crystal & space group & theory & remark & result \\
\hline
WO2F2 & Cmcm & RPBE//rev-vdW-DF2 & not checked against measurements; has imaginary modes & ΔH$_f$(298 K), harmonic, vs. W(s), O$_2$(g, 1 bar) and F$_2$(g, 1 bar) -2.300 eV per atom \\
RuBr$_3$ & P6$_3$/mcm & optB88-vdW//rev-vdW-DF2 & not checked against measurements; has imaginary modes; open d shells are described poorly without a U & harmonic formation enthalpy at 298 K relative to solid Ru and gaseous Br$_2$ at 1 bar -0.583 eV per atom \\